DFT results

According to r2SCAN+rVV10, the ligand transfer F* + TiCl4 → Cl* + TiFCl3, which hands Cl to the added Zr atom (originally bonded to 6 F; already with 2 Cl in place of as many F) on β-ZrF4(100) with one extra ZrF4 unit (1.54 nm² cell) (remark: other bonds change too) has a zero-point vibrational energy correction to the overall reaction energy, separated reactants to separated products of 0.00 eV. At the r2SCAN+rVV10 level, the etch step (*Ge)(*GeH)GeBr2 + Br(g) → (*GeH)GeBr3 + *Ge• (Br• breaking the Ge-Ge back bond; once the site has reacted with 1 HBr) on Ge(110), with one H on each top Ge atom (1.36 nm² cell) (remark: without the halogen atom's spin-orbit coupling) shows a zero-point energy correction to the reaction energy, from separated reactants to product of 0.02 eV. At the r2SCAN+rVV10 level, the reaction Al-O + H2 → Al-H + H-O of one molecule with one Al-O bond in amorphous LaAlO3 (at one 1.71 Å bond picked for a low product, with the attacked Al bonded to 4 O, and the leaving O to 1 Al and 2 La at angles of 128° and 130° to the bond) (remark: a learned potential made the glass; other bonds change too; the molecule splits at another bond first; the attacked bond doesn't fully break) shows a ΔE_ZPE for the reaction (starting from the free gas and the empty glass) of 0.26 eV. According to r2SCAN+rVV10, the etch step HF(g) → F (on 1 Ge) + H (on 1 O) (HF splitting its H-F bond, starting over Ge and O) on rutile-structured GeO2 (110) surface without adsorbates (1.07 nm² cell) (remark: sensitive to the slab's thickness) has a ZPE correction to the reaction energy (separated reactants → product) of 0.13 eV. At the r2SCAN+rVV10 level, the reaction O-H* + O-InMe2* → (O)2InMe* + CH4 (later ligand exchange; following O-H* + InMe3 → O-InMe2* + CH4; the grafted In is bonded to one O and one OH of the surface) on hydroxylated ZnO (wurtzite) (0001), 5.6 bridging OH/nm^2 (1.08 nm² cell) (remark: may be largely strain; the polar slab has an unscreened field) shows a ΔE_ZPE of the reaction, with the products at infinite separation of -0.04 eV. According to r2SCAN+rVV10, the etch step (*Si)3Si(OH) + HBr(g) → (*Si)2SiBr(OH) + *SiH (HBr breaking the Si-Si back bond) on (111) face of silicon with all top-layer atoms singly terminated by OH (1.15 nm² cell) has a ZPE correction to the reaction energy (separated reactants → product) of 0.08 eV. According to r2SCAN+rVV10, the etch step *RuCl2 + *Cl → RuCl3(g) (the Ru is an adatom, and takes Cl from the terrace) on RuAl(110) with 4.0 Cl per nm² on its terrace (1.00 nm² cell) (remark: its electronic state is in doubt; r2SCAN+rVV10's magnetism here may be an artefact; the open-shell product is less sure) has a ZPE(separated products) − ZPE(reactants) of -0.04 eV. At the r2SCAN+rVV10 level, the etch step *PdBr + *Br → PdBr2(g) (the Pd is an adatom, and takes Br from the terrace) on Pd(111) with 1.0 Br per nm² on its terrace (1.05 nm² cell) (remark: another form of the site takes a further ligand with no barrier; r2SCAN+rVV10's magnetism here may be an artefact; the open-shell product is less sure) shows a ZPE(separated products) − ZPE(reactants) of -0.03 eV. According to r2SCAN+rVV10, the reaction NH2N(CH3)2(g) → NH2* + N(CH3)2* (dissociative adsorption) at the two atoms of one dimer (bare As and bare As) on bare GaAs(001)-c(4×4) (β structure) (the dimer is the middle one of its block, 1.28 nm² cell) (remark: other bonds change too) has a zero-point energy correction to the reaction energy from the separated reactants to the product of -0.04 eV.